Calculated properties

compound; space group; functional; calculated difference between the direct and fundamental band gaps (GLLB-SC) [eV]
AlIn4Li2As3Se4; #119; GLLB-SC; 0.00